PET-OMat-S (machine-learned potential) predicts that Cu3AsSSe3 in Cm has a V/N of 21.2 Å3/atom.